Q: What does HISS give for rhombohedral InGa4N4Sb (R3m)?
A: The calculated VBM–CBM gap is 0.00 eV.

Task: estimate the PBEsol result for triclinic Cs2Ag2ZrS3Se (P1).
Answer: formation energy per atom -1.07 eV/atom